DFT results

Formula	Symmetry	Method	Formation enthalpy [eV per atom]
tetragonal PdAuGa2	P4/mmm, tetragonal	r2SCAN+SOC	-0.28
LaPdPtGe2	C2	DFT (r2SCAN)	-0.93